First-principles data

crystal & space group & functional & result \\
\hline
AuIn5S4Se4 & P-42m, No. 111 & DFT (PBEsol) & G_VRH 13.91 GPa; polycrystalline Young's modulus (Hill) 36.29 GPa; C11 45.18 GPa; C12 29.41 GPa; C13 23.02 GPa; C33 39.52 GPa \\
TiFeCo3Au & R3m, No. 160 & MACE-MPA-0 (machine-learned potential) & G_VRH 75.07 GPa; polycrystalline Young's modulus (Hill) 199.3 GPa; maximum phonon frequency at Γ (simulation cell) 280.0 cm^-1; TiCo4Au–TiFe4Au mixing energy (F-43m endmembers as reference) -23.08 meV per atom; polycrystalline Poisson's ratio ν (Hill average) 0.328; polycrystalline longitudinal elastic wave velocity vl 5.345 km/s \\
Hf2Pt3Al & R-3m & MACE-MPA-0 (machine-learned potential) & G_VRH 80.57 GPa; polycrystalline Young's modulus (Hill) 210.9 GPa; C11 329.4 GPa; C12 115.7 GPa; C13 112.2 GPa; C33 318.7 GPa \\
In4GaBP6 & C222, No. 21 & PET-OMat-S (machine-learned potential) & G_VRH 40.14 GPa; polycrystalline Young's modulus (Hill) 101.2 GPa; polycrystalline Poisson's ratio ν (Hill average) 0.260; empirical-model Hv 6.061 GPa; polycrystalline longitudinal elastic wave velocity vl 5.265 km/s; vt (polycrystal) 2.998 km/s \\